DFT results

NaTl₃(SeO₃)₂ (space group P3̄m1) was studied in r2SCAN, where its CBM effective mass equals 1.20 mₑ.

Ba₂SiSe₃S (space group P2₁/m) was studied in r²SCAN+rVV10, where its CBM effective mass equals 0.87 mₑ.